SevenNet-0 (machine-learned potential) gives ZrAuZn (Amm2) a highest zone-centre vibration of the computed cell of 195.9 cm⁻¹.

HSE06 gives Cu2InBTe4 (I-4) a highest zone-centre vibration of the computed cell of 504.2 cm⁻¹.

PBEsol predicts that Sn4Ge2SeS5 (Cm) has a highest zone-centre vibration of the computed cell of 236.9 cm⁻¹ and an energy of mixing from Sn2GeSe3 and Sn2GeS3 in the P3m1 structure of 1.679 meV/atom.

SevenNet-0 (machine-learned potential) predicts that V6Mo3MnCr2 (Cmmm) has a highest zone-centre vibration of the computed cell of 238.5 cm⁻¹ and an energy of mixing from V2MoCr and V2MoMn in the P4/mmm structure of -4.533 meV/atom.